Calculated properties

Within LDA, RhAl4Ge in I4_1/amd, no. 141 is found to have an electronic density of states near the Fermi level (within about 0.4 eV) of 0.271 states/eV per atom.
Within r²SCAN+SOC, a (11-20) slab of MoAlN2 in P3m1, no. 156 (9.0 Å thick film) is found to have a computed band gap E_g of 0.00 eV.
Neutral Na(i) in rhombohedral sodium azide (simulation box of 32 atoms) was studied in r2SCAN, where its max. displacement of host atoms equals 0.258 Å.
Within HSE06, Ga2AlB2P5 in Cm, no. 8 is found to have a median photon energy of the optical transitions of 5.783 eV.
Within PBEsol, RbScGeBr6 in P312 is found to have a lowest Γ-point phonon frequency excluding acoustic modes (imaginary reported as negative) of 21.50 1/cm.
Within PET-OMat-S (machine-learned potential), Ba2SrIn in I-4 is found to have a lowest Γ-point phonon frequency excluding acoustic modes (imaginary reported as negative) of 24.26 1/cm.
Within r²SCAN+SOC, the (001) surface of Y2GaTe in Cmcm (8.2 Å film) (remark: doubtful: it includes the strain energy of another functional's geometry) is found to have an E_surf of 1.09 J/m^2.
A neutral O interstitial in NaAgF4 in I4/mcm (24-atom cell) was studied in r2SCAN, where its max. displacement of host atoms equals 1.013 Å.
The (110) surface of MgNiN in P4/mmm (11.0 Å film) was studied in LDA (remark: doubtful), where its max. atomic spin moment m_s equals 0.240 μB.
Cd substituting for Ag (site 2 of 2) in Sc3PdAg3O8 in C2/m (1 in 6) was studied in r2SCAN (remark: doubtful: the cells may differ in a second way, such as a distortion that only some of them made, so their differences needn't come from the stated change), where its substitution energy E_sub equals -0.82 eV.
Within r2SCAN, Cd2HgSe2Te in P3m1, no. 156 is found to have a formation energy per atom of -0.54 eV/atom.
A (10-10) slab of TaMo2N3 in P-31m, no. 162 (8.6 Å thick film) was studied in HSE06, where its computed band gap E_g equals 0.00 eV.
Within r2SCAN, YSc8 in I4/mmm, no. 139 is found to have a lattice parameter a of 9.976 Å, a c of 4.688 Å, a crystal density of 3.193 g/cc, a mean NN distance of 3.263 Å and a shortest interatomic distance of 3.244 Å.
Within HSE06, ZrTaV4 in F-43m, no. 216 is found to have an electronic density of states near the Fermi level (within about 0.4 eV) of 1.232 states/eV per atom.
Within HSE06, a (100) slab of LaOsGe3 in I4mm, no. 107 (13.2 Å thick film) is found to have an electronic density of states near the Fermi level (within about 0.2 eV) of 0.345 states/eV per atom.
A (100) slab of Rb2HgGeSe4 in I-4, no. 82 (15.5 Å thick film) was studied in LDA (remark: doubtful: it includes the strain energy of another functional's geometry), where its E_surf equals 0.24 J/m^2.